Calculated properties

PBE gives Zr3InN4 [Pm-3m] a ρ of 7.367 g/cm^3, an avg. NN distance rNN of 2.322 Å, an a of 4.645 Å, an average nearest-neighbor distance around In (CN = 6) of 2.322 Å and an average nearest-neighbor distance around Zr (CN = 6) of 2.322 Å.
PBEsol gives monoclinic ordered In0.5Ga0.5N [Cm, No. 8] a ρ of 6.650 g/cm^3, an avg. NN distance rNN of 1.996 Å, an a of 5.822 Å, a b-axis length of 10.07 Å, a c-axis length of 5.429 Å and a lattice angle β of the conventional cell of 90.00 deg.
PBEsol gives monoclinic HfGeZrTiO8 [Pm, No. 6] a ρ of 6.366 g/cm^3, an avg. NN distance rNN of 1.969 Å, an a of 4.667 Å, a b-axis length of 3.090 Å, a c-axis length of 9.375 Å and a lattice angle β of the conventional cell of 90.55 deg.
PBE predicts that orthorhombic LaCeNi5Cu5 [Amm2, No. 38] has a ρ of 8.331 g/cm^3, an avg. NN distance rNN of 2.542 Å, an a of 8.149 Å, a b-axis length of 5.014 Å, a c-axis length of 8.687 Å and an average nearest-neighbor distance around La (CN = 18) of 3.128 Å.
PBEsol gives monoclinic ordered In0.75Ga0.25P0.25Sb0.25As0.5 [Pm, No. 6] a ρ of 5.401 g/cm^3, an avg. NN distance rNN of 2.535 Å, an a of 6.042 Å, a b-axis length of 4.258 Å, a c-axis length of 8.567 Å and a lattice angle β of the conventional cell of 90.14 deg.
r²SCAN gives orthorhombic TiV2W3N6 [Imm2, No. 44] a ρ of 11.37 g/cm^3, an avg. NN distance rNN of 2.122 Å, an a of 5.514 Å, a b-axis length of 8.498 Å, a c-axis length of 4.896 Å and an average nearest-neighbor distance around V (CN = 6) of 2.134 Å.
PBE gives trigonal BaSr2Ti3O9 [P3m1, No. 156] a ρ of 5.234 g/cm^3, an avg. NN distance rNN of 2.060 Å, an a of 5.634 Å, a c-axis length of 6.926 Å, an average nearest-neighbor distance around Ba (CN = 12) of 2.835 Å and an average nearest-neighbor distance around Sr (CN = 12) of 2.817 Å.
PBEsol gives SrCaRu2O6 [I-42m] a ρ of 6.122 g/cm^3, an avg. NN distance rNN of 2.065 Å, an a of 5.420 Å, a c-axis length of 7.863 Å, an average nearest-neighbor distance around Sr (CN = 12) of 2.752 Å and an average nearest-neighbor distance around Ca (CN = 12) of 2.743 Å.
r²SCAN gives monoclinic ordered In0.6Ga0.2Al0.2Sb [Pm, No. 6] a ρ of 5.330 g/cm^3, an avg. NN distance rNN of 2.725 Å, an a of 7.829 Å, a b-axis length of 4.534 Å, a c-axis length of 18.62 Å and a lattice angle β of the conventional cell of 98.05 deg.
PBE predicts that monoclinic In5GaPSb2As3 [Cm, No. 8] has a ρ of 5.245 g/cm^3, an avg. NN distance rNN of 2.627 Å, an a of 14.62 Å, a b-axis length of 4.399 Å, a c-axis length of 12.46 Å and a lattice angle β of the conventional cell of 115.4 deg.
r²SCAN predicts that tetragonal Sc2AsPO8 [I-4m2, No. 119] has a ρ of 4.039 g/cm^3, an avg. NN distance rNN of 1.705 Å, an a of 6.679 Å, a c-axis length of 5.969 Å, an average nearest-neighbor distance around P (CN = 4) of 1.540 Å and an average nearest-neighbor distance around As (CN = 4) of 1.686 Å.
r²SCAN predicts that tetragonal ordered AcOBr0.75Cl0.25 [I4mm, No. 107] has a ρ of 7.488 g/cm^3, an avg. NN distance rNN of 2.780 Å, an a of 6.073 Å, a c-axis length of 15.00 Å, an average nearest-neighbor distance around Cl (CN = 13) of 3.485 Å and an average nearest-neighbor distance around Br (CN = 13) of 3.510 Å.
PBE predicts that tetragonal ZnSe [P42/mnm, No. 136] has a ρ of 4.814 g/cm^3, an avg. NN distance rNN of 2.462 Å, an a of 6.996 Å, a c-axis length of 4.069 Å and an average nearest-neighbor distance around Se (CN = 4) of 2.490 Å. In experiments on ZnSe (F-43m), the density is 5.263 g/cm³.
PBE predicts that monoclinic TiV3O8 [Cm, No. 8] has a ρ of 3.915 g/cm^3, an avg. NN distance rNN of 1.823 Å, an a of 12.07 Å, a b-axis length of 3.727 Å, a c-axis length of 6.481 Å and a lattice angle β of the conventional cell of 107.0 deg.
r²SCAN predicts that orthorhombic TiSi3O8 [Immm, No. 71] has a ρ of 4.252 g/cm^3, an avg. NN distance rNN of 1.784 Å, an a of 5.516 Å, a b-axis length of 6.011 Å, a c-axis length of 6.128 Å and an average nearest-neighbor distance around Ti (CN = 6) of 1.917 Å.
PBE predicts that Sn2PbSi5 [Pm] has a ρ of 4.583 g/cm^3, an avg. NN distance rNN of 2.510 Å, an a of 7.306 Å, a b-axis length of 4.206 Å, a c-axis length of 7.327 Å and a lattice angle β of the conventional cell of 109.7 deg.
PBEsol predicts that tetragonal NbInN2 [P4/mmm, No. 123] has a ρ of 8.362 g/cm^3, an avg. NN distance rNN of 2.221 Å, an average nearest-neighbor distance around In (CN = 6) of 2.272 Å and an average nearest-neighbor distance around Nb (CN = 6) of 2.272 Å.
PBE predicts that trigonal Cs2MgTiBr6 [P-3m1, No. 164] has a ρ of 3.921 g/cm^3, an avg. NN distance rNN of 2.939 Å, an a of 7.822 Å, a c-axis length of 6.534 Å, an average nearest-neighbor distance around Ti (CN = 8) of 2.839 Å and an average nearest-neighbor distance around Mg (CN = 8) of 2.841 Å.
r²SCAN predicts that monoclinic NbWTi2O8 [Cm, No. 8] has a ρ of 5.576 g/cm^3, an avg. NN distance rNN of 1.890 Å, an a of 12.53 Å, a b-axis length of 3.848 Å, a c-axis length of 6.598 Å and a lattice angle β of the conventional cell of 110.5 deg.
r²SCAN gives orthorhombic ordered Sr1.5Ca2.5InBi [Fmm2, No. 42] a ρ of 4.204 g/cm^3, an avg. NN distance rNN of 3.274 Å, an a of 10.11 Å, a b-axis length of 10.12 Å, a c-axis length of 17.16 Å and an average nearest-neighbor distance around Ca (CN = 12) of 3.730 Å.
PBE+D3(BJ) gives Zr2TiSnN4Cl4 [Fmm2] a ρ of 3.987 g/cm^3, an avg. NN distance rNN of 2.201 Å, an a of 6.983 Å, a b-axis length of 8.097 Å, a c-axis length of 16.11 Å and an average nearest-neighbor distance around Ti (CN = 4) of 2.003 Å.
PBE gives PbSi3C3Sn [Pm] a ρ of 5.684 g/cm^3, an avg. NN distance rNN of 2.049 Å, an a of 5.294 Å, a b-axis length of 3.243 Å, a c-axis length of 15.19 Å and a lattice angle β of the conventional cell of 90.88 deg.
PBE predicts that MgCd2ZnS2O2 [Amm2] has a ρ of 4.352 g/cm^3, an avg. NN distance rNN of 2.145 Å, an a of 3.811 Å, a b-axis length of 8.786 Å, a c-axis length of 9.359 Å and an average nearest-neighbor distance around O (CN = 2) of 2.007 Å.
PBEsol predicts that HfTiNb4Mn2P4 [Pm] has a ρ of 8.067 g/cm^3, an avg. NN distance rNN of 2.449 Å, an a of 6.448 Å, a b-axis length of 3.446 Å, a c-axis length of 7.704 Å and a lattice angle β of the conventional cell of 90.41 deg.